Computed values

* 4H-zinc(II) sulfide, P63mc configuration 1 prior to optimization: PBEsol bulk modulus 99 GPa [measured: ZnS (zincblende, F-43m): bulk modulus = 75 GPa]
* zirconium orthogermanate (ZrGeO₄) in P4/nbm: rigid-ion Morse (force field) Voigt–Reuss–Hill shear modulus 94.48 GPa, VRH Young's modulus 253.0 GPa, Poisson's ratio (Voigt–Reuss–Hill average) 0.339, vL (polycrystal) 7.989 km s⁻¹, aggregate shear-wave velocity VS 3.944 km s⁻¹, θD from elastic constants 604.2 K
* AgAl₉CuIr in P4mm, under biaxial strain of +2.25% in the (001) plane, other dimensions fixed: PBE (remark: doubtful) strain energy per atom 10.93 meV per atom
* Co₂Pd in I4/mmm: PBE magnetic moment 1.24 μB/atom